DFT results

At the DFT (r2SCAN) level, a Ge vacancy near the heterointerface of Si0.75Ge0.25 coherently grown on Si(001) (7.6 Å into the Si0.75Ge0.25 from interface 1, at a site bonded to 2 Ge + 2 Si, Fermi level at the VBM of Si0.75Ge0.25, against Ge) (remark: one site in one model; not checked against measurements) shows a formation energy, charge state +2 of 3.80 eV, a formation energy, charge state +1 of 3.53 eV, a formation energy, charge state 0 of 3.35 eV and a formation energy, charge state -1 of 3.62 eV.
According to DD-PBE0 on HSE06 geometries, an oxygen self-interstitial in HfZrO4 (No. 7) (polar orthorhombic phase, Hf and Zr in alternate (001) planes, charge +1, spin 1/2, about C1 symmetry, nucleus: Zr with 7 O at 2.03 to 2.28 Å, 4.57 Å from the atom with the most spin) (remark: this charge is never the stable one; the isotropic part is numerically unsure by about 3 MHz; the isotropic part lacks core polarization) has a ⁹¹Zr isotropic hyperfine coupling constant of -6.10 MHz.
According to rev-vdW-DF2, the Si-terminated (112) slab of tetragonal WSi2 with Ni substituted at one Si site 4.4 Å below the surface has a vertical position of Ni above the clean surface's outermost atoms of -4.36 Å, a Ni off-centering distance of 0.07 Å, a nearest-neighbor Ni–Si distance of 2.49 Å, a nearest-neighbor Ni–W distance of 2.64 Å, a Bader net atomic charge Q(Ni) of -0.30 e and a Δr_max (host atoms) of 0.45 Å.
According to ωB97M-V/SMD//B3LYP-D4, Si-Si bond oxidation by H2O2 in water (silicon cluster model SiH2(OH)-SiH2F) (with 3 extra water molecules treated explicitly, 1 mol L⁻¹ etchant, oxidation via a multistep mechanism) (remark: this method missed its lab check; in ωB97M-V/SMD it lies below a neighboring minimum, so is no barrier from that side) has a ΔG‡(TS1) vs. separated reactants (Si–O formation + H transfer, 25 °C) of 31.6 kJ/mol.
According to DFT (r2SCAN), NbC (No. 225) has an incompressibility of 311 GPa. Experimentally, it has a bulk modulus of 296 GPa.
At the HSE06-D3(BJ)//r2SCAN+rVV10 level, MoO2Cl2 adsorbed on H-terminated Si(110) (one H per top-layer Si atom) (1.25 nm² supercell) (remark: not checked against measurements) shows an E_ads of the molecule (negative = bound) of -0.51 eV.
At the DFT (PBEsol) level, a kink in the close-packed steps (A and B in turn) on the (0001) surface of Ru (P63/mmc) (unreconstructed, from the vicinal (-1 3 -2 18) surface with kinks 6.7 Å apart and terraces 8.4 Å wide, mean of the A and B steps) (remark: the same calculation in r2SCAN+rVV10 missed its lab check) shows a kink energy of 316 meV, an average thermal kink spacing estimated at 25 °C for non-interacting kinks of 30000 nm, an average thermal kink spacing estimated at 200 °C for non-interacting kinks of 310 nm and an average thermal kink spacing estimated at 400 °C for non-interacting kinks of 32 nm.
According to HSE06 on r2SCAN geometries, an H atom (neighbours Zn at 1.63 Å (which has 3 O), In at 1.92 Å (5 O), In at 2.40 Å (5 O); nearest O at 2.30 and 2.65 Å) at interstitial H (charge -1; as H on metal; nearest metals Zn at 1.6 Å, In at 1.9 Å, In at 2.4 Å, In at 3.1 Å and In at 3.2 Å) in amorphous multicomponent oxide with In, Ga and Zn cations in a mole ratio of 4:2:3 (remark: such values missed their lab check, which had only other elements; a learned potential made the glass; usually not the lowest form at this charge; includes a lasting rearrangement of the glass) has a C_Q (e²qQ/h) of ²H of 0.077 MHz and an asymmetry parameter η of the electric field gradient tensor of 0.30.
According to CCSD(T)//ωB97X-D3(BJ), the H-loss channel giving C2F2⁻ in DEA to gaseous CHF=CF (parent molecule: 1,2-difluorovinyl radical) (remark: not checked against measurements) has a thermochemical threshold at 0 K of 2.08 eV.
According to PBEsol + Boltzmann transport with a constant mean free path, YNi4P2 (P42/mnm) (r2SCAN structure) (remark: not checked against measurements) has an orbital magnetoresistance with the field perpendicular to the current (three-axis average, field × mean free path = 100 T nm) of 3.6 %, an orbital magnetoresistance with the field perpendicular to the current (three-axis average, field × mean free path = 1000 T nm) of 67 %, an orbital magnetoresistance with field parallel to current (average of three axes, B times mean free path = 100 T nm) of 1.7 % and an orbital magnetoresistance with field parallel to current (average of three axes, B times mean free path = 1000 T nm) of 26 %.
At the r2SCAN+rVV10 level, the reaction Si-H + NH3 → Si-NH2 + H2 of one molecule with one Si-H bond in hydrogenated amorphous SiCN with 21 atomic percent hydrogen (simulated as Si46N32C26H28) (at one 1.49 Å bond picked for a low product, with the attacked Si bonded to 1 H, 2 N and 1 C, and the leaving H to 1 Si, in the product) (remark: the glass is a bond-switching model) shows a QTAIM charge of the attacked Si center of 3.00 e and a net atomic charge of the molecule's N from Bader analysis of -1.62 e.
At the a collision-limit estimate on PBE0-D3(BJ) level, the gas-phase reaction PI2 → PI + I (remark: not checked against measurements) shows a common logarithm of an upper bound on the high-pressure-limit rate constant in s⁻¹ at 200 °C of -7.0, a common logarithm of an upper bound on the high-pressure-limit rate constant in s⁻¹ at 300 °C of -3.1 and a common logarithm of an upper bound on the high-pressure-limit rate constant in s⁻¹ at 400 °C of -0.3.